According to DFT-LDA, a neutral O vacancy in KPd2O3 [R-3m] (24-atom cell, from the pure elements) (remark: doubtful: it includes the strain energy of another functional's geometry) has an energy of formation of 2.84 eV.

According to PBE+D3(BJ), a P-for-Te substitution (next to 3 W) in WMoS₂Te₂ [P3m1] (substitution level 1/8) has a substitutional energy of 0.11 eV.